Simulation summary

reaction Ir(Cp)* + O* → Ir(cyclo[CCHCHCHCH])* + OH* on Ir(100) / rev-vdW-DF2 / transition-state C–H bond length for the bond being broken: 1.38 Å / hydrogen-oxygen distance in the activated complex (bond being formed): 1.29 Å / modulus of the imaginary harmonic frequency of the transition structure on a rigid slab: 1558 cm-1 / net QTAIM charge on the adsorbate in the transition state: -0.50 e / ZPE correction to the forward barrier: -0.17 eV
amorphous mixed oxide of indium, gallium and zinc in the atomic proportions 1:2:1, O atom (bonded to 1 In, 1 Ga and 2 Zn; 3.94 Å from the defect) at interstitial H (charge -1; as H on metal; nearest metals Ga at 1.6 Å, Ga at 2.7 Å, Zn at 2.7 Å, Zn at 3.0 Å and Zn at 3.3 Å) / LAK on r²SCAN geometries (remark: such values missed their lab check; a learned potential made the glass; usually not the lowest form at this charge) / ¹⁷O quadrupolar coupling constant C_Q: -2.77 MHz
hydroxylated m-HfO2(-111) surface with 2.3 nm⁻² terminal and 2.3 nm⁻² bridging OH, reaction O-H* + O-SiH(NMe2)2* → (O)2SiH(NMe2)* + HNMe2 (later ligand exchange; following O-H* + SiH(NMe2)3 → O-SiH(NMe2)2* + HNMe2; the grafted Si is bonded to one O of the surface), 1.31 nm² supercell / HSE06-D3(BJ)//r²SCAN+rVV10 (remark: r2SCAN+rVV10 missed its lab check on barriers; a higher saddle may lie on the way; other bonds change too; the by-product is still bonded) / ΔE‡_rev (adsorbed products → TS): 0.15 eV
AlOs in Pm-3m, unsupported Ø 1.17 nm nanowire with [100] axial orientation, made, 24 atoms per unit cell, composition Al12Os12 / RPBE on rescaled r²SCAN geometries (remark: functionals differ widely on its moments) / maximum atomic magnetic moment: 0.22 Bohr magnetons / minimum atomic magnetic moment m_min (negative when opposite to the largest moment): -0.21 Bohr magnetons / summed site magnetic moments Σm_i per 24-atom cell: 0.24 Bohr magnetons
4H-carborundum, ruthenium replacing silicon (Ru_Si), 4H polytype, charge +1, spin 1/2, on the hexagonal site of Si, about C1 symmetry, nucleus: Ru with 4 C at 1.95 to 1.97 Å, part of the defect and with the most spin / PBEsol on HSE06 geometries (remark: not checked against measurements; sensitive to the k-mesh; rough, as it's sensitive to the k-mesh; the sign means little, as η is near 1) / ¹⁰¹Ru NQCC (eQV_zz/h): -142 MHz
zinc monoxide, sulfur replacing oxygen paired with sodium replacing zinc (S_O–Na_Zn), most stable geometry for each charge state / DD-r²SCAN (remark: not checked against measurements) / relaxation volume in charge state +1 with the Fermi level at the valence band maximum: 17.5 Å³ / defect relaxation volume in charge state +1 at E_F = E_CBM: 20.0 Å³ / ∂E^f/∂ε_biax, (001) plane, tensile ε > 0, q = +1, E_F = VBM: -130 meV/% / strain sensitivity of the defect formation energy under [100] uniaxial tensile stress, signed minimum over orientations (q = +1, Fermi level at VBM): -83 meV/% / strain coefficient of the formation energy (tension positive) for uniaxial loading along [100] with free lateral relaxation, most positive over orientations, charge +1, Fermi level at E_V: 34 meV/%
wurtzite Al0.67Sc0.33N(0001) capacitor with short-circuited Mo(110) electrodes, 8 cation planes thick, ordered alloy with zigzag chains of the rarer cation, bcc Mo strained to fit the film, abrupt single-domain model, with Ru in place of the metal of the electrode's first plane at its top interface / PBEsol with a finer k-mesh on r²SCAN+rVV10 geometries (remark: not checked against measurements; an electrode reconstructed) / up-polarity energy with respect to down polarity: -0.77 J m-2
O dangling bond (backed by one Si) with added H near the interface of amorphous SiO2 on monolayer MoS2, 0.7 Å into the a-SiO2 from interface 2 / HSE06+D3(BJ) (remark: one site in one model) / spin-only total magnetic moment of the supercell, charge state 0: 0.00 Bohr magnetons
association complex formed by ScH2Br and SiH4 in the gas phase before they exchange ligands to yield ScH3 and SiH3Br, 2S+1 = 1 / ωB97X-D3(BJ) / distance between the Sc and Br atoms whose bond is broken in the reaction: 2.45 Å / Mayer bond order for the scandium–bromine bond that undergoes cleavage in the reaction: 1.00 / distance between the Si and H atoms whose bond is broken in the reaction: 1.51 Å / Mayer bond order for the silicon–hydrogen bond that undergoes cleavage in the reaction: 0.78 / Sc-H bond distance (bond that forms during the reaction): 2.21 Å / Mayer bond order of the new Sc–H bond made by the reaction: 0.17
dissociation of adsorbed SiClN(CH3)2 into adsorbed N(CH3)2 and SiCl on the (110) surface of tetragonal MoSi2, Mo/Si-terminated / rev-vdW-DF2 (remark: this method missed its lab check) / energy barrier for the surface reaction from the adsorbed initial state: 0.86 eV
Al2SbAs in P-4m2, tungsten interstitial (W_i), ordered alloy, chemical potentials referenced to the elemental phases / r²SCAN+rVV10 with HSE06 band edges (remark: a lower state may be missing; not checked against measurements) / energy of defect formation with the Fermi level at the gap centre: 3.64 eV / energetically most favorable charge state, Fermi level halfway between VBM and CBM: 1 e
reaction CH3C(O)OOH + SiF3(Si(GeH3)3) ⟶ CH3COOH + SiF3(OSi(GeH3)3) (aqueous), 1 molar in pure water, molecules treated as undissociated, explicit solvent omitted / DLPNO-CCSD(T)/CBS//B3LYP-D4 plus ωB97M-V/SMD solvation (remark: checked against only a few measurements) / change in Gibbs energy on reaction at 25 °C: -513.9 kJ/mol